Computed values

Within DFT-r2SCAN, Ni1 Si2 Tc1 [Pnma, #62] is found to have a net spin moment of 0.00 μ_B/atom.